Simulation summary

- disodium tetrachloropalladate (Na2PdCl4) (No. 14): r²SCAN+rVV10 formation energy from the elements -1.51 eV/atom
- SnSe, doped with 10^18.92 cm⁻³ Na, grown at 450 °C with anion share 1: our DFT code (r²SCAN) (remark: in holes, at the solubility limit) log10 of the maximum achievable doping in cm⁻³ 20.29
- Σ11(113) boundary in Al decorated with both Ca and Pt: VASP (PBEsol) excess energy per unit grain boundary area -0.094 J m⁻², work of separation (WoS) 1.69 J m⁻², mean solute segregation energy -0.312 eV per solute
- IrSnY (No. 189), (11-21) surface plane: learned potential, on a structure that it relaxed and DFT didn't adsorption energy of atomic carbon with the structure optimized and evaluated by a machine-learning potential 2.08 eV
- half-Heusler BiLuNi: r²SCAN+rVV10 net magnetic moment μ 0.00 μ_B/atom
- gallium orthovanadate (GaVO4) (No. 63): r²SCAN+rVV10 formation energy from the elements -2.37 eV/atom
- Cu2ZnZr (No. 225): r²SCAN+rVV10 net magnetic moment μ 0.00 μ_B/atom
- HfO2: monoclinic HfO2 with 1 Ag, 2 N and 1 H added, and 3 O removed, structure fe21e2: DFT (r2SCAN) energy relative to the initial configuration -0.27 eV
- Br|Si3|CH3 with 12×10¹² electrons per cm²: our DFT code (LDA, rigid bands) Stark-induced change in the band gap 25 meV, gate electrode voltage 0.613 V, capacitance equivalent thickness 1.48 nm
- C-face 3C-SiC(111) terminated with 2/3 ML CN and 1/3 ML P under −1% strain: our DFT code (r²SCAN) ionization energy 10.4 eV, electron affinity 8.73 eV
- As4Bi3O16Y (No. 81): DFT (r2SCAN) self-trapped hole level depth 0.93 eV, self-trapped hole (STH) binding energy 0.18 eV
- annealed Si (top layer: 20 nm, As 1×10²¹/cm³, substrate: B 1×10¹⁷/cm³, anneal: 1250 °C, 0.02 s): r²SCAN solubility by mass action in a pair-diffusion simulation active dopant conc. (surface) 19.3 10¹⁹ cm⁻³
- F6GaNaZn (No. 7), element: Na, temperature: 600, vacancies: 2: PET-MAD, by classical dynamics (remark: an upper limit) log₁₀ D*(Na) (value or upper bound, 600 K, 2% Na vacancies, uMLIP MD) -7.43 cm²/s, log10 partial ionic conductivity of sodium at 600 K with 2% of Na sites unoccupied (MD with a universal ML force field, value or upper bound) -3.01 S/cm
- RbBaSrPt (P3m1): r²SCAN+rVV10 calculated density 4.14 g/cc, energy above the convex hull of competing phases 49 meV/atom, cohesive energy Ec 3.24 eV/atom, DOS(EF) 0.51 per eV per atom
- rock-salt yttrium monosulphide: r²SCAN+rVV10 calculated density 4.81 g/cc, energy above the convex hull of competing phases -35 meV/atom, cohesive energy Ec 6.02 eV/atom, DOS(EF) 0.44 per eV per atom [expt.: density 4.95 g/cm³]
- +2%-strained Pt/Rh(111) at 100 °C: RPBE d-band centre (εd) -2.38 eV, lowest second-layer exchange energy 0.40 eV